{"formula": "inverse perovskite Ba3PbO", "sg": "Pm-3m", "xc": "mBJ", "calculated Eg (mBJ) [eV]": 0.00}